Calculated properties

[r2SCAN+rVV10] scheelite-type HfGeO4, (101) facet, 4.4 Å thick: specific surface energy = 1.53 J/m²
[r²SCAN] HfCrSi [Pnma], (010) surface, 5.1 Å film (remark: doubtful): specific surface energy = 2.20 J/m²
[rev-vdW-DF2+SOC] U2SbN2 [P-3m1], (11-20) facet, 5.7 Å thick (remark: doubtful: it includes the strain energy of another functional's geometry): specific surface energy = 1.48 J/m²
[SevenNet-l3i5 (machine-learned potential)] Ti3Mo3Ge2Si [P-62m], (10-10) surface, 12.0 Å film: specific surface energy = 1.86 J/m²
[LDA] Ti3Ni3Ge2Si [P-62m], (10-10) facet, 21.3 Å thick (remark: doubtful: it includes the strain energy of another functional's geometry): specific surface energy = 2.62 J/m²
[LDA] Sr2MgZn [P4/mmm], (110) facet, 8.2 Å thick (remark: doubtful: it includes the strain energy of another functional's geometry): specific surface energy = 0.59 J/m²
[PBEsol] AuInSb [P3m1], (11-20) facet, 12.2 Å thick: specific surface energy = 0.65 J/m²
[SevenNet-l3i5 (machine-learned potential)] Ti3W3Al2 [R32], (10-10) facet, 8.2 Å thick: specific surface energy = 2.65 J/m²
[r²SCAN] Au2CuIn [I4/mmm], (100) facet, 6.3 Å thick: specific surface energy = 0.88 J/m²
[r²SCAN] Co8Si [I4/mmm], (110) facet, 20.8 Å thick: specific surface energy = 2.48 J/m²
[GAM] MgIn4Ga4 [I4/mmm], (001) facet, 7.1 Å thick (remark: doubtful: it includes the strain energy of another functional's geometry): specific surface energy = 0.38 J/m²
[PBEsol] Hf2WSi2 [P4/mbm], (100) surface, 6.6 Å film: specific surface energy = 2.83 J/m²